At the r²SCAN level, Pd5AgAu3In [C2/m] shows a theoretical density of 13.68 g/cc, a decomposition energy (negative if stable) of 45 meV atom⁻¹, a cohesive energy of the solid of 3.84 eV per atom and a density of states at the Fermi level of 0.37 per eV per atom.
According to r²SCAN, Sr2MnTiO6 [P4/mbm] has a theoretical density of 5.44 g/cc, a decomposition energy (negative if stable) of 21 meV atom⁻¹ and a cohesive energy of the solid of 5.88 eV per atom.
According to r²SCAN, rhombohedral Ir15Ga16 [R-3m, no. 166] has a theoretical density of 15.14 g/cc, a decomposition energy (negative if stable) of 6 meV atom⁻¹, a cohesive energy of the solid of 5.36 eV per atom and a density of states at the Fermi level of 0.20 per eV per atom.
At the r2SCAN+U level, trigonal Ba2CdMnO4 [P3121, no. 152] shows a theoretical density of 5.65 g/cc and a decomposition energy (negative if stable) of 93 meV atom⁻¹.
At the r²SCAN level, CaSiN2 [I-42d] shows a theoretical density of 3.34 g/cc, a decomposition energy (negative if stable) of 17 meV atom⁻¹ and a cohesive energy of the solid of 5.51 eV per atom.
At the HSE level, monoclinic Li10BaLa4Al4SiO20 [Cm, no. 8] shows a theoretical density of 4.43 g/cc and a decomposition energy (negative if stable) of 39 meV atom⁻¹.
According to r²SCAN, monoclinic GeSi5N8 [Pm, no. 6] has a theoretical density of 3.60 g/cc, a decomposition energy (negative if stable) of 12 meV atom⁻¹ and a cohesive energy of the solid of 5.75 eV per atom.
At the r2SCAN+rVV10 level, tetragonal Rb5AuSe2 [I4/mcm, no. 140] shows a theoretical density of 4.61 g/cc, a decomposition energy (negative if stable) of 14 meV atom⁻¹ and a cohesive energy of the solid of 2.66 eV per atom.